Computed values

1. undercoordinated Si atom with three C neighbours near the interface of 4H-SiC/SiO2 on the polar faces of the 4H-SiC, 0.8 Å into the 4H-SiC from interface 1, the Si face, (0001), of 4H-SiC against SiO2, total charge 0, reaction: Si-H + NH3 → Si-NH2 + H2: r2SCAN meta-GGA (remark: one path at one site in one model; the bonds that change differ from those named; a higher saddle may be missing; not checked against measurements) energy barrier from the initial state to the transition state 1.85 eV, Ea,rev 1.72 eV
2. GaAs (gallium(III) arsenide), Te atom occupying an As lattice site (TeAs): DD-RSH-CAM (remark: this method missed its lab check) highest stable charge state 1 e, lowest stable defect charge state 0.00 e
3. SiBr2CH3 on the Si/Ti-terminated C54 TiSi2(131) surface (a < b < c setting): rev-vdW-DF2 (remark: some starts fell apart, so it may be short-lived) d(Si_ads–Ti_surf), shortest 2.53 Å, shortest silicon-silicon bond from adsorbate to surface 2.85 Å, d(Br_ads–Ti_surf), shortest 2.52 Å, internal C-H bond length of the adsorbate 1.10 Å, internal C-Si bond length of the adsorbate 1.89 Å, longest silicon-bromine bond length in the adsorbate 2.64 Å
4. polar orthorhombic (Pca21) Hf0.5Zr0.5O2 with Sc on 6.25% of the cation sites and compensating vacancies on 1.56% of the O sites, (111) film at -2% biaxial strain, one quasi-random Hf15Zr15Sc2O63 cell: r2SCAN+rVV10 average AIM (Bader) charge of Sc 2.11 e, average AIM (Bader) charge of Hf 2.72 e, average AIM (Bader) charge of Zr 2.68 e, average AIM (Bader) charge of O -1.35 e
5. C (space group Fd-3m), interstitial Br, in the lowest form on its migration path: HSE06 hybrid DFT (remark: the same calculation in r2SCAN missed its lab check) V_rel (q = +1, EF = VBM) 22.4 Å³, V_rel (q = +1, EF = CBM) 23.3 Å³
6. the reaction SiN(CH3)2* → N(CH3)2* + Si* on Si-terminated TaSi2(10-12): harmonic transition-state theory on optB88-vdW//rev-vdW-DF2 (remark: the same calculation in rev-vdW-DF2 missed its lab check on barriers) log10 kf(200 °C) in s⁻¹ 4.6, log10 kf(300 °C) in s⁻¹ 6.0, log10 kf(400 °C) in s⁻¹ 6.9, log10 of the reverse rate constant in s⁻¹ at 300 °C, per site at unit coverages 5.3
7. H_i near the SiO2/Si(001) interface in model 2, 5.3 Å inside a-SiO2 from interface 1, coordinated by 1 O (q = +1) or 1 Si (q = -1): TASK (remark: one site in one model; a metastable level in HSE06; the same calculation in HSE06 missed its lab check) Et − Ev (+1/0), Si 0.93 eV
8. the gas-phase dissociative ionization e⁻ + GaMe3(OH2) → GaMe2(OH2) + CH3⁺ + 2 e⁻: ωB97M-V//ωB97X-D3(BJ) (remark: not checked against measurements) thermodynamic energy threshold E_thr at 0 K 13.06 eV
9. gas-phase P(OH)2 fragmentation yielding P(OH) and OH: B2GP-PLYP-D3(BJ)//ωB97X-D3(BJ) (remark: not checked against measurements) dissociation energy at 0 K 4.00 eV
10. gaseous GaH2, name: gallium dihydride: ωB97M-V//ωB97X-D3(BJ) Ga 4p character of the excess-electron orbital in the relaxed anion 55 %, Ga 4s character of the excess-electron orbital in the relaxed anion 25 %, H 1s character of the excess-electron orbital in the relaxed anion 18 %, root-mean-square (RMS) radius of the orbital occupied by the extra electron in the geometry-optimized anion 2.0 Å
11. freestanding 1T-SnSe2 monolayer with one H adatom: HSE06 hybrid DFT favored charge state with the Fermi energy at the gap centre 1 e, most positive stable charge state 1 e, lowest thermodynamically stable charge state 0.00 e
12. dissociation of adsorbed Hf(NH)Cl into adsorbed Hf(NH) and Cl on the Hf/N-terminated HfN(100) surface: optB88-vdW//rev-vdW-DF2 (remark: this method puts whole depositions too far uphill; the program warned about an electronic state) energy change of the surface reaction, each species adsorbed on its own 0.81 eV
13. amorphous Ga-Zn oxide (Ga:Zn = 5:1), H atom (of a hydroxyl; nearest O at 0.996 and 1.74 Å; its O has Ga at 1.90 Å (which has 4 O), Ga at 1.93 Å (5 O)) at an O vacancy holding two H (charge +2; as one H on metal and a hydroxyl; the missing O was bonded to 2 Ga and 2 Zn; nearest metals Ga at 1.8 Å, Zn at 2.2 Å, Ga at 2.3 Å, Zn at 2.5 Å and Ga at 3.2 Å): HSE06 on r2SCAN geometries (remark: such values missed their lab check, which had only other elements; a learned potential made the glass) ²H quadrupole coupling constant C_Q 0.203 MHz, electric-field-gradient (EFG) asymmetry η 0.07
14. the gas-phase reaction BPh3 → BPh2 + Ph: a collision-limit estimate on ωB97M-V//PBE0-D3(BJ) (remark: not checked against measurements) log10(k∞,max/s⁻¹) at 200 °C -33.8, log10(k∞,max/s⁻¹) at 300 °C -24.2, log10(k∞,max/s⁻¹) at 400 °C -17.4
15. monoclinic ZrO2 (space group P21/c), interstitial C, charge +2, C1 symmetry, local vibrational mode: the 2nd highest of 3, an asymmetric O-C-O stretch: PBEsol at r2SCAN's lattice (remark: its lab check passed, but had no case like this) harmonic vibrational wavenumber 1171 cm⁻¹
16. uncovered Pt(111) substrate, one impact of a neutral 14.3 eV Xe atom, approach at 45° from perpendicular, extrapolated incoming path passing two first-layer Pt atoms at 1.08 and 1.87 Å, target temperature 0 K: r2SCAN molecular dynamics (remark: one trajectory, not a mean) maximum xenon penetration past the outermost surface atom (negative if short of it) -1.55 Å, nearest approach of the impinging particle to any platinum atom 2.02 Å, max. recoil energy (target Pt atoms) 4.06 eV